Relaxed structures from a DFT study of a Si vacancy near the interface of HfO2/SiO2 on Si(110)

They can include metastable forms and reference structures, such as a clean host or a free molecule. Learned potentials proposed many of the starting structures, and made any amorphous part.

A periodic cell (H4Hf34O130Si121, charge +2), relaxed in r2SCAN:
289
Lattice="10.8885 0 0 0 11.549 0 -0.6497 0.8591 35.8661" pbc="T T T"
Si 2.39 5.832 0.165
Si 2.542 9.847 0.242
Si 6.751 3.948 0.348
Si 8.013 5.985 0.251
Si 1.175 7.895 0.313
Si 6.696 7.957 0.257
Si 7.887 10.018 0.336
Si 6.484 0.363 0.524
Si 8.093 2.033 0.525
Si 2.572 2.118 0.458
Si 1.091 3.924 0.537
Si 1.228 0.202 0.583
Si 3.913 5.947 2.091
Si 5.293 7.891 2.184
Si 3.875 9.786 2.225
Si 5.345 4.052 2.282
Si 9.329 5.964 2.253
Si 10.72 7.897 2.283
Si 9.323 9.835 2.269
Si 5.164 0.192 2.401
Si 9.432 2.085 2.43
Si 3.917 2.167 2.372
Si 10.757 0.152 2.488
Si 10.689 4.042 2.455
Si 2.586 5.97 4.132
Si 6.631 0.172 4.232
Si 6.65 4.057 4.237
Si 7.997 5.979 4.186
Si 1.178 7.877 4.213
Si 6.605 7.877 4.16
Si 2.558 9.775 4.204
Si 7.984 9.791 4.208
Si 2.532 2.147 4.271
Si 7.976 2.103 4.265
Si 1.197 4.079 4.323
Si 1.246 0.172 4.353
Si 5.271 0.185 6.137
Si 3.898 5.96 6.125
Si 9.344 5.975 6.11
Si 5.273 7.868 6.102
Si 10.725 7.875 6.149
Si 3.932 9.798 6.129
Si 10.699 0.178 6.215
Si 3.932 2.127 6.152
Si 9.355 2.123 6.195
Si 5.283 4.051 6.157
Si 10.708 4.058 6.239
Si 9.34 9.793 6.153
Si 7.995 5.965 8.019
Si 6.6 7.873 8.035
Si 6.622 0.209 8.051
Si 2.56 2.139 8.065
Si 7.997 2.124 8.122
Si 6.63 4.046 8.092
Si 2.565 5.941 8.111
Si 1.207 7.88 8.063
Si 2.57 9.784 8.065
Si 7.958 9.801 8.075
Si 1.252 11.731 8.096
Si 1.18 4.039 8.183
Si 9.427 5.977 9.867
Si 5.208 11.755 9.92
Si 3.871 2.173 10.009
Si 5.239 7.825 9.964
Si -0.141 7.911 9.979
Si 3.929 9.811 9.997
Si 9.312 9.79 10.003
Si 10.662 11.705 9.967
Si 9.368 2.1 10.065
Si 5.338 4.03 10.072
Si 3.868 5.9 10.11
Si -0.157 4.016 10.157
Si 1.386 11.793 11.596
Si 8.15 5.949 11.78
Si 6.724 7.835 11.764
Si 6.532 11.772 11.809
Si 2.341 2.335 11.865
Si 6.909 3.984 11.88
Si 1.259 7.961 11.874
Si 7.917 9.837 11.907
Si 8.075 1.944 12.02
Si 2.626 9.851 12.004
Si 2.494 5.967 12.106
Si 0.693 4.29 12.435
Si 9.78 5.918 13.413
Si 5.079 0.485 13.615
Si 3.837 2.486 13.609
Si 5.434 4.18 13.59
Si 5.442 7.98 13.669
Si -0.125 8.061 13.726
Si 4.17 9.917 13.827
Si 9.295 10.048 13.828
Si 4.067 6.058 13.871
Si 9.102 1.151 14.072
Si 0.137 2.654 14.453
O 1.221 1.428 14.743
H 9.249 5.295 14.652
H 5.82 0.918 14.811
O 6.474 8.225 14.905
O 3.321 2.943 15.121
O 5.693 4.025 15.243
O 0.661 7.987 15.185
O 8.703 9.494 15.267
O 8.118 1.254 15.387
O 3.587 5.576 15.394
O 3.922 9.544 15.413
O 0.639 10.517 15.576
O 0.089 3.712 15.7
Si 4.182 4.118 15.929
Si 7.23 9.212 15.94
Si 1.352 11.928 15.981
O 6.637 10.722 16.09
Si 0.755 9.085 16.371
O 2.867 11.619 16.455
Si 7.468 0.457 16.684
Si 3.397 10.114 16.833
O 0.516 0.924 17.214
Si -0.2 4.285 17.2
O 2.154 9.124 17.175
O 9.403 5.269 17.299
O 7.161 8.484 17.34
O 4.108 3.891 17.487
O 10.529 8.842 17.506
O 6.43 1.349 17.554
O 8.673 11.531 17.642
O 1.072 5.084 17.8
O 10.337 3.031 18.146
O 4.386 10.101 18.101
Si 0.449 1.837 18.527
Si 8.644 5.762 18.638
O 7.055 5.916 18.563
O 9.051 7.347 18.978
Si 10.445 8.212 19
Si 6.456 1.781 19.14
O 1.897 2.291 19.08
Hf 6.828 7.922 19.189
O 7.247 3.159 19.294
Si 1.273 5.672 19.343
Hf 3.613 3.729 19.41
O 0.745 7.21 19.366
Hf 9.074 11.128 19.538
O 4.761 7.988 19.611
O 2.845 5.624 19.654
Si 4.192 9.563 19.654
O -0.14 0.955 19.762
O 4.961 2.04 19.792
O 7.688 9.604 19.876
O 7.232 0.611 20.001
O 8.936 5.016 20.042
O 10.333 9.459 20.027
O 2.707 9.861 20.17
O 0.523 4.712 20.379
O 4.994 4.806 20.505
Hf 6.98 4.543 20.694
O 5.219 10.177 20.737
O 6.697 6.73 20.971
Hf 1.636 1.409 21.146
O 2.98 2.965 21.184
Hf 4.499 6.678 21.427
Hf 6.901 10.742 21.649
O 9 11.271 21.563
Hf 10.093 4.816 21.898
O 3.203 12.021 21.875
Hf 4.598 2.115 22.026
O 6.395 3.066 22.038
O 9.578 7.31 22.046
O 3.073 7.967 22
O 0.729 11.172 22.036
Hf 9.996 9.386 22.235
Hf 2.489 9.985 22.194
O 8.042 5.027 22.509
O 9.488 2.951 22.64
O 7.843 9.14 22.551
O 5.686 12.019 22.642
O 3.444 5.587 22.789
Hf 7.738 7.095 22.815
O 1.033 2.146 22.858
O 0.582 5.511 23.027
O 0.934 8.744 22.97
O 5.62 7.428 23.077
Hf 10.138 0.897 23.245
Hf 1.808 6.962 23.485
O 3.767 2.91 23.75
Hf 7.621 2.968 23.72
O 3.815 10.006 23.784
O 8.264 1.048 23.896
O 9.764 10.482 23.878
O 6.011 4.721 24.433
Hf 4.044 4.845 24.547
Hf 4.924 8.496 24.645
O 6.351 10.128 24.586
Hf 5.017 11.689 24.597
O 6.062 1.908 24.78
Hf 1.926 2.297 24.771
O 8.372 6.768 24.751
O 3.379 7.12 24.834
O 0.199 1.135 25.025
O 3.171 0.772 25.27
O 2.104 4.284 25.292
O 0.715 6.811 25.379
Hf 8.321 10.519 25.443
O 7.992 3.544 25.632
Hf 7.188 5.458 26.02
O 5.895 7.09 26.006
O 9.816 9.254 26.04
Hf 9.836 7.363 26.138
O 8.878 12.028 26.509
O 4.556 9.248 26.612
O 5.351 11.805 26.643
Hf 6.492 2.348 26.727
O 3.918 5.419 26.662
Hf 1.771 5.673 26.831
O 1.621 2.037 26.896
O 7.407 9.748 27.063
Hf -0.084 12.056 27.063
O 4.434 2.556 27.184
O 8.613 6.151 27.335
Hf 3.289 0.789 27.418
O 6.256 4.284 27.386
O 1.763 10.837 27.389
Hf 4.49 7.338 27.476
O 0.165 4.652 27.584
O 2.482 7.553 27.619
Hf 5.787 10.194 27.938
O -0.083 7.397 27.997
Hf 1.145 9.042 28.271
Hf 4.43 4.17 28.416
O -0.403 1.738 28.506
O 6.828 1.712 28.542
O 2.488 4.542 28.485
O -0.485 10.443 28.492
Hf 1.06 3.034 28.712
Hf 9.793 5.664 28.983
O 4.93 6.051 29.039
O 5.384 8.501 28.961
O 4.334 11.428 29.015
O 2.658 1.815 29.266
O 8.028 11.306 29.605
O 8.274 4.616 29.739
Si 9.483 10.623 29.821
Si 7.321 1.175 29.968
O 0.216 4.33 30.147
O 1.741 8.971 30.092
O 4.697 3.281 30.316
O 9.123 9.156 30.294
Hf 4.125 1.126 30.591
O 8.367 2.181 30.656
O 9.77 6.743 30.651
Hf 5.364 7.202 30.652
O 6.051 0.909 30.927
O -0.515 11.438 30.896
Si 8.186 3.737 31.084
O 7.229 7.476 31.095
Si 8.784 7.882 31.199
O 3.996 8.387 31.392
Si 2.402 8.477 31.5
O 0.428 2.285 31.638
Si 0.062 3.875 31.71
Si 5.199 4.034 31.711
O 4.818 5.577 31.726
O 6.797 3.894 31.892
O 1.8 7.024 31.908
Si -0.232 0.873 32.125
O 9.404 4.076 32.128
O 3.287 11.766 32.126
O 1.111 4.631 32.684
O 9.037 8.349 32.736
O 1.997 9.487 32.692
O 4.43 3.085 32.816
O 9.285 1.111 32.95
Si 2.274 11.014 33.133
O 0.845 11.763 33.126
Si 1.298 6.175 33.171
O -0.16 6.615 33.697
Si 9.589 7.676 34.067
Si 4.344 3.04 34.434
Si 8.948 1.138 34.51
O 2.286 6.384 34.476
O 2.748 10.944 34.707
O 8.13 2.481 34.935
O 2.8 3.044 34.926
O 8.411 6.885 34.857
H 5.127 8.797 34.946
O 8.153 11.318 34.899
O 5.025 1.675 35.009
O 5.094 4.389 34.969
O 10.238 8.825 35.017
O -0.548 1.225 35.294
H -0.531 4.604 35.289

A periodic cell (H4Hf34O130Si121), relaxed in r2SCAN:
289
Lattice="10.8885 0 0 0 11.549 0 -0.6497 0.8591 35.8661" pbc="T T T"
Si 2.406 5.773 0.183
Si 8.033 5.911 0.286
Si 1.188 7.83 0.334
Si 6.713 7.878 0.272
Si 2.559 9.785 0.258
Si 7.903 9.948 0.325
Si 6.769 3.876 0.374
Si 6.494 0.289 0.521
Si 2.592 2.045 0.468
Si 8.102 1.958 0.549
Si 1.114 3.852 0.534
Si 1.237 0.133 0.59
Si 3.929 5.856 2.102
Si 5.31 7.801 2.2
Si 3.891 9.696 2.242
Si 5.357 3.96 2.302
Si 9.348 5.873 2.285
Si 10.733 7.814 2.302
Si 9.335 9.752 2.26
Si 5.185 0.103 2.409
Si 9.44 1.991 2.448
Si 3.926 2.072 2.394
Si 10.775 0.066 2.491
Si 10.705 3.946 2.452
Si 2.594 5.863 4.138
Si 8.016 5.873 4.226
Si 1.191 7.77 4.236
Si 6.626 7.772 4.175
Si 2.571 9.676 4.226
Si 8.003 9.69 4.205
Si 2.546 2.037 4.302
Si 7.995 1.997 4.296
Si 6.666 3.948 4.262
Si 1.206 3.967 4.325
Si 6.644 11.616 4.258
Si 1.247 11.614 4.361
Si 3.923 5.838 6.118
Si 5.283 7.755 6.109
Si 9.363 9.677 6.144
Si 3.933 2.001 6.202
Si 9.371 1.992 6.227
Si 5.295 3.919 6.18
Si 10.724 3.933 6.245
Si 9.351 5.85 6.172
Si 10.746 7.755 6.184
Si 3.942 9.68 6.156
Si 5.285 11.618 6.174
Si 10.729 11.606 6.236
Si 6.597 7.744 8.048
Si 7.962 9.663 8.043
Si 2.577 1.979 8.138
Si 6.625 3.872 8.132
Si 2.601 5.804 8.1
Si 7.966 5.826 8.079
Si 1.251 7.753 8.096
Si 2.6 9.683 8.106
Si 1.235 11.591 8.127
Si 6.625 11.615 8.106
Si 8.019 1.973 8.168
Si 1.217 3.901 8.164
Si 9.418 5.837 9.922
Si 9.357 9.671 9.92
Si 5.218 7.739 9.963
Si -0.138 7.76 9.988
Si -0.142 11.547 10.015
Si 5.274 11.626 10.045
Si 9.446 1.946 10.076
Si 5.317 3.796 10.113
Si -0.151 3.921 10.092
Si 3.954 5.746 10.066
Si 3.898 9.699 10.095
Si 3.802 1.936 10.156
Si 8.061 5.826 11.792
Si 6.698 7.717 11.753
Si 7.993 9.687 11.823
Si 6.947 3.776 11.897
Si 1.276 7.666 11.882
Si 6.712 11.674 11.917
Si 2.178 1.865 12.03
Si 2.594 5.758 12.011
Si 2.467 9.683 12.027
Si 8.322 1.835 12.147
Si 1.041 3.923 12.147
Si 0.819 11.365 12.135
Si 5.393 3.953 13.548
Si 5.127 0.335 13.619
Si 3.779 2.237 13.632
Si 9.557 9.625 13.573
Si -0.084 7.673 13.745
Si 5.431 7.918 13.665
Si 4.101 9.796 13.734
Si 4.137 5.906 13.812
Si 9.214 5.959 13.797
Si 10.517 4.07 14.16
Si 9.537 1.908 14.392
H 5.766 0.594 14.912
O 0.079 1.174 14.919
H 8.255 6.171 14.919
O 6.449 8.326 14.894
O 8.762 9.52 15.028
O 3.264 2.716 15.167
O 5.641 3.8 15.22
O 0.703 7.73 15.222
O 3.571 5.402 15.31
O 8.344 1.464 15.439
O 3.93 9.555 15.376
O 0.429 4.442 15.582
O 0.291 10.263 15.653
Si 7.35 9.286 15.821
Si 4.124 3.945 15.866
O 2.491 11.55 16.037
Si 0.862 11.746 15.956
O 6.872 10.815 16.101
Si 0.697 8.861 16.365
Si 7.62 0.603 16.641
Si 3.222 10.2 16.655
Si 0.057 4.54 17.137
O 2.105 9.104 17.109
O 7.336 8.549 17.251
O 9.602 5.42 17.42
O 0.544 0.603 17.48
O 6.523 1.45 17.508
O 4.067 3.874 17.459
O 10.55 8.545 17.55
O -0.258 3.065 17.726
O 8.781 11.684 17.662
O 1.266 5.227 17.967
O 4.177 10.345 17.968
Si 0.517 1.869 18.46
O 7.132 5.966 18.544
Si 8.717 5.827 18.692
Si 6.496 1.879 19.085
O 1.962 2.299 19.054
Hf 6.879 8.023 19.076
Si 10.453 8.217 19.115
O 9.031 7.403 19.158
O 7.283 3.255 19.279
Hf 3.63 3.784 19.367
Si 1.323 5.731 19.532
O 4.797 8.167 19.486
Si 4.157 9.728 19.501
Hf 9.145 11.264 19.528
O 4.992 2.129 19.747
O 0.696 7.221 19.667
O -0.206 1.252 19.808
O 7.704 9.714 19.807
O 2.898 5.752 19.859
O 7.283 0.73 19.969
O 10.365 9.57 20.003
O 8.992 5.038 20.078
O 2.691 9.921 20.133
O 0.582 4.625 20.43
O 5.028 4.857 20.437
O 5.195 10.407 20.54
Hf 6.993 4.625 20.683
O 6.665 6.814 20.923
Hf 1.613 1.537 21.132
O 3 3.044 21.164
Hf 4.45 6.737 21.31
Hf 6.877 10.825 21.521
O 8.993 11.362 21.561
O 3.179 0.557 21.852
Hf 10.093 4.789 21.912
Hf 4.601 2.164 21.991
O 6.391 3.138 22.026
O 3.064 8.041 21.962
O 0.713 11.279 22.008
O 9.551 7.474 22.062
Hf 2.477 10.068 22.135
Hf 9.968 9.486 22.222
O 8.055 5.113 22.496
O 7.769 9.252 22.5
O 5.688 12.063 22.622
O 9.457 2.982 22.665
O 3.451 5.662 22.746
Hf 7.703 7.194 22.765
O 1.011 2.255 22.862
O 0.934 8.845 22.943
O 0.552 5.621 22.986
O 5.595 7.492 23.046
Hf 10.121 0.958 23.243
Hf 1.801 7.057 23.439
O 3.763 2.961 23.723
Hf 7.584 3.006 23.726
O 3.819 10.065 23.732
O 8.257 1.102 23.931
O 9.745 10.541 23.883
O 5.99 4.759 24.416
Hf 4.023 4.907 24.5
Hf 4.908 8.544 24.606
O 6.327 10.167 24.629
Hf 5.012 11.726 24.575
O 8.328 6.842 24.725
O 6.041 1.956 24.774
Hf 1.93 2.339 24.759
O 3.35 7.18 24.806
O 0.207 1.17 25.015
O 3.17 0.811 25.259
O 2.089 4.328 25.259
O 0.696 6.858 25.352
Hf 8.301 10.568 25.444
O 7.97 3.596 25.626
Hf 7.16 5.514 25.991
O 5.866 7.137 25.984
O 9.796 9.295 26.028
Hf 9.813 7.403 26.102
O 8.881 12.066 26.51
O 3.894 5.463 26.634
O 4.525 9.29 26.6
O 5.334 11.853 26.636
Hf 6.467 2.4 26.723
Hf 1.749 5.711 26.799
O 1.621 2.078 26.887
O 7.401 9.801 27.079
Hf -0.085 12.086 27.053
O 4.42 2.596 27.187
O 8.597 6.185 27.303
Hf 3.283 0.826 27.411
O 6.23 4.339 27.37
O 1.753 10.871 27.382
Hf 4.465 7.381 27.455
O 0.151 4.683 27.559
O 2.457 7.586 27.591
Hf 5.758 10.227 27.921
O -0.105 7.429 27.968
Hf 1.122 9.068 28.257
Hf 4.41 4.215 28.411
O -0.406 1.77 28.492
O 6.843 1.758 28.525
O 2.47 4.584 28.464
O -0.499 10.463 28.487
Hf 1.053 3.067 28.704
O 5.362 8.534 28.946
Hf 9.776 5.695 28.958
O 4.9 6.094 29.024
O 4.325 11.468 29.01
O 2.647 1.849 29.265
O 8.037 11.347 29.603
O 8.261 4.646 29.72
Si 9.485 10.656 29.828
Si 7.324 1.213 29.954
O 0.2 4.364 30.124
O 1.723 8.965 30.071
O 4.685 3.319 30.306
O 9.122 9.206 30.345
Hf 4.117 1.16 30.598
O 8.364 2.218 30.65
O 9.752 6.781 30.615
Hf 5.346 7.229 30.644
O 6.046 0.947 30.902
O -0.491 11.473 30.878
Si 8.18 3.774 31.073
O 7.215 7.509 31.062
Si 8.772 7.904 31.208
O 3.98 8.414 31.376
Si 2.383 8.488 31.49
O 0.409 2.314 31.608
Si 0.057 3.903 31.691
Si 5.189 4.054 31.715
O 4.808 5.599 31.716
O 6.791 3.93 31.877
O 1.802 7.033 31.905
Si -0.223 0.898 32.122
O 9.401 4.12 32.109
O 3.31 11.763 32.123
O 1.134 4.634 32.646
O 1.967 9.512 32.657
O 4.44 3.075 32.806
O 9.007 8.306 32.76
O 9.291 1.103 32.945
Si 2.284 11.022 33.136
O 0.878 11.81 33.102
Si 1.307 6.171 33.17
O -0.168 6.581 33.659
Si 9.585 7.628 34.086
Si 4.367 2.993 34.441
Si 8.96 1.08 34.517
O 2.289 6.363 34.468
O 2.748 10.906 34.7
O 2.823 2.983 34.925
O 8.426 6.819 34.876
O 8.155 11.256 34.869
O 5.053 1.62 34.986
O 8.154 2.424 34.951
O 5.123 4.338 34.966
H 5.154 8.697 34.952
O -0.631 8.77 35.02
O -0.526 1.129 35.277
H -0.485 4.541 35.263

A periodic cell (H4Hf34O130Si121), relaxed in r2SCAN:
289
Lattice="10.8885 0 0 0 11.549 0 -0.6497 0.8591 35.8661" pbc="T T T"
Si 2.333 5.867 0.175
Si 7.949 6.009 0.235
Si 6.626 7.978 0.235
Si 2.481 9.872 0.239
Si 6.686 3.969 0.308
Si 1.115 7.921 0.321
Si 7.826 10.036 0.304
Si 2.513 2.147 0.422
Si 1.161 0.235 0.522
Si 6.422 0.378 0.496
Si 8.03 2.051 0.455
Si 1.032 3.954 0.509
Si 3.841 5.982 2.086
Si 5.272 4.088 2.242
Si 9.252 5.994 2.244
Si 5.221 7.924 2.167
Si 3.799 9.816 2.223
Si 9.248 9.865 2.233
Si 3.845 2.201 2.342
Si 10.641 7.929 2.278
Si 5.094 0.223 2.371
Si 10.688 0.184 2.409
Si 9.358 2.112 2.351
Si 10.612 4.071 2.413
Si 2.492 6.014 4.118
Si 6.532 7.912 4.143
Si 6.55 0.206 4.208
Si 7.894 2.142 4.178
Si 2.448 2.188 4.238
Si 6.569 4.098 4.201
Si 7.919 6.017 4.184
Si 1.082 7.912 4.225
Si 2.467 9.812 4.197
Si 7.906 9.828 4.17
Si 1.151 0.211 4.274
Si 1.105 4.117 4.288
Si 5.168 0.225 6.104
Si 10.616 0.225 6.122
Si 3.844 2.178 6.125
Si 9.255 2.166 6.095
Si 5.186 4.108 6.115
Si 3.81 6.02 6.104
Si 9.233 6.02 6.142
Si 5.194 7.914 6.085
Si 3.842 9.824 6.121
Si 9.254 9.84 6.108
Si 10.613 4.111 6.202
Si 10.628 7.914 6.181
Si 1.178 0.219 7.95
Si 6.476 0.234 8.037
Si 2.467 2.186 8.03
Si 7.845 2.175 7.978
Si 6.484 7.937 8.048
Si 7.845 9.858 8.006
Si 1.12 4.106 8.116
Si 6.487 4.105 8.078
Si 2.504 6.02 8.114
Si 7.868 6.024 8.069
Si 1.102 7.929 8.122
Si 2.48 9.82 8.058
Si 9.333 2.147 9.764
Si 10.683 11.78 9.775
Si 9.333 6.031 9.917
Si 9.261 9.919 9.866
Si 5.004 11.768 9.901
Si 3.706 2.173 10.025
Si 10.639 4.099 10.037
Si 5.174 7.978 10.029
Si 5.168 4.046 10.066
Si 10.618 7.989 10.058
Si 3.674 9.833 10.11
Si 3.788 6.029 10.155
Si 6.436 0.295 11.692
Si 8.087 1.923 11.689
Si 6.833 3.964 11.804
Si 8.005 5.981 11.804
Si 6.768 7.985 11.803
Si 8.007 10.122 11.838
Si 2.224 2.162 11.917
Si 0.821 11.799 11.867
Si 0.95 4.106 12.113
Si 2.309 6.092 12.129
Si 2.251 9.883 12.135
Si 0.795 7.992 12.202
Si 9.509 11.849 12.868
Si 5.314 4.071 13.497
Si 5.121 0.437 13.62
Si 3.761 2.328 13.633
Si 5.405 7.995 13.652
Si 4.072 9.903 13.735
Si 4.014 6.017 13.806
Si 8.999 5.696 13.896
Si 10.479 3.893 14.134
Si 10.184 7.68 14.268
Si 9.848 1.614 14.72
H 5.973 0.595 14.819
H 7.885 5.654 14.889
O 6.438 8.258 14.905
O 9.035 8.658 14.98
O 3.243 2.815 15.158
O 5.611 3.935 15.162
O 3.543 5.505 15.339
O 0.46 1.254 15.355
O 0.527 7.642 15.381
O 4.02 9.603 15.376
O 0.402 4.325 15.546
Si 7.603 8.984 15.749
O 8.601 1.483 15.783
O 0.458 10.232 15.765
O 7.423 10.614 15.804
Si 4.113 4.038 15.859
Si 1.062 11.643 16.28
O 2.67 11.482 16.416
Si 0.776 8.801 16.472
Si 7.827 11.919 16.698
Si 3.377 10.044 16.764
Si 0.097 4.404 17.117
O 2.263 8.895 17.092
O 7.424 8.427 17.256
O 4.109 3.881 17.448
O 9.639 5.281 17.401
O 6.616 1.077 17.558
O -0.175 2.923 17.731
O -0.207 8.613 17.724
O 8.892 11.396 17.78
O 0.6 11.926 17.805
O 1.29 5.115 17.95
O 4.384 10.092 18.033
Si 0.559 1.789 18.59
O 7.216 5.849 18.559
Si 8.801 5.702 18.696
Si 6.587 1.665 19.099
O 2.03 2.219 19.108
Hf 6.986 7.907 19.099
O 7.332 3.078 19.233
O 9.136 7.273 19.168
Si -0.335 8.1 19.23
Hf 3.746 3.644 19.366
Si 1.399 5.57 19.528
O 4.893 7.984 19.559
Si 4.271 9.544 19.581
Hf 9.301 11.13 19.642
O 5.077 1.953 19.742
O 0.789 7.067 19.715
O 2.974 5.58 19.843
O 7.816 9.563 19.889
O 7.398 0.582 20.048
O -0.182 1.268 19.969
O 9.078 4.887 20.066
O 2.789 9.796 20.145
O 10.467 9.418 20.17
O 0.655 4.471 20.436
O 5.125 4.73 20.441
O 5.294 10.212 20.637
Hf 7.086 4.467 20.656
O 6.773 6.671 20.936
Hf 1.71 1.464 21.192
O 3.118 2.944 21.19
Hf 4.553 6.61 21.331
Hf 6.975 10.683 21.596
O 9.08 11.215 21.658
Hf 10.18 4.671 21.926
O 3.273 12.001 21.882
Hf 4.698 2.051 22.022
O 6.492 3.004 22.02
O 3.15 7.921 21.97
O 0.815 11.194 22.047
O 9.637 7.329 22.098
Hf 2.559 9.963 22.151
Hf 10.045 9.35 22.329
O 8.133 4.97 22.488
O 7.879 9.117 22.61
O 5.769 11.943 22.647
O 9.544 2.876 22.703
O 3.533 5.546 22.764
Hf 7.784 7.042 22.779
O 1.099 2.185 22.902
O 0.645 5.5 22.991
O 5.678 7.387 23.045
O 1.03 8.738 22.984
Hf 10.209 0.862 23.272
Hf 1.892 6.941 23.448
Hf 7.668 2.9 23.741
O 3.888 9.964 23.747
O 3.844 2.86 23.751
O 8.33 0.992 23.945
O 9.874 10.467 23.964
O 6.067 4.666 24.42
Hf 4.1 4.805 24.52
Hf 4.994 8.447 24.608
O 6.39 10.087 24.643
Hf 5.054 11.63 24.593
O 8.411 6.674 24.731
O 6.107 1.852 24.776
Hf 1.999 2.27 24.79
O 3.436 7.088 24.815
O 0.267 1.125 25.046
O 3.213 0.722 25.28
O 2.162 4.259 25.276
O 0.772 6.769 25.356
Hf 8.356 10.494 25.458
O 8.028 3.491 25.647
Hf 7.222 5.414 26.009
O 5.944 7.057 25.992
O 9.779 9.151 26.035
Hf 9.874 7.273 26.11
O 8.938 11.997 26.524
O 3.961 5.395 26.647
O 4.594 9.219 26.589
O 5.368 11.787 26.649
Hf 6.509 2.308 26.729
Hf 1.815 5.647 26.814
O 1.674 2.027 26.913
O 7.447 9.778 27.114
Hf -0.037 12.052 27.074
O 4.456 2.537 27.174
O 8.646 6.099 27.326
Hf 3.323 0.765 27.43
O 6.29 4.246 27.385
Hf 4.521 7.321 27.45
O 1.797 10.815 27.39
O 0.205 4.633 27.575
O 2.512 7.53 27.597
Hf 5.796 10.177 27.936
O -0.052 7.358 27.983
Hf 1.162 9.011 28.255
Hf 4.466 4.155 28.407
O -0.368 1.74 28.509
O 6.842 1.665 28.539
O 2.525 4.532 28.486
O -0.457 10.427 28.472
Hf 1.099 3.027 28.726
Hf 9.823 5.645 28.986
O 4.967 6.036 29.018
O 5.38 8.484 28.951
O 4.361 11.415 29.031
O 2.683 1.797 29.283
O 8.059 11.291 29.627
O 8.284 4.617 29.732
Si 9.517 10.611 29.809
Si 7.339 1.155 29.974
O 0.233 4.319 30.149
O 1.755 8.944 30.071
O 4.729 3.266 30.296
O 9.172 9.137 30.272
Hf 4.143 1.117 30.614
O 8.375 2.187 30.634
O 9.78 6.73 30.644
Hf 5.37 7.19 30.639
O 6.072 0.895 30.939
O -0.472 11.434 30.867
O 7.241 7.474 31.042
Si 8.187 3.736 31.076
Si 8.794 7.877 31.183
O 3.998 8.37 31.381
Si 2.404 8.462 31.493
O 0.422 2.283 31.648
Si 0.063 3.872 31.719
Si 5.201 4.022 31.701
O 4.821 5.565 31.701
O 6.799 3.886 31.885
O 1.791 7.016 31.897
Si -0.239 0.861 32.118
O 9.402 4.076 32.12
O 3.287 11.753 32.129
O 1.099 4.643 32.689
O 9.002 8.357 32.716
O 1.992 9.484 32.666
O 4.401 3.07 32.776
O 9.247 1.071 32.894
Si 2.265 11.004 33.138
O 0.837 11.752 33.114
Si 1.266 6.194 33.175
O -0.208 6.631 33.65
Si 9.547 7.69 34.061
Si 4.287 3.051 34.407
Si 8.892 1.144 34.46
O 2.239 6.429 34.474
O 2.721 10.927 34.706
O 8.052 2.484 34.849
O 8.362 6.907 34.84
O 2.739 3.07 34.876
O 5.039 4.41 34.907
H 5.064 8.811 34.917
O 8.107 11.325 34.864
O 4.957 1.683 34.972
O 10.201 8.843 34.991
O -0.587 1.276 35.2
H -0.571 4.648 35.242
